Calculated properties

Compound & Symmetry & System & Theory & Result \\
\hline
Ag1 Cu7 & Fm$\bar{3}$m & - & GFN1-xTB (tight binding) & volume 14.6 Å³ per atom \\
Ba1 Ga2 Ni1 & Cmcm & shear strain of +3.38% between the [001] and [010] directions & r2SCAN+SOC & density of states within about 0.2 eV of the Fermi level 0.564 states/eV per atom \\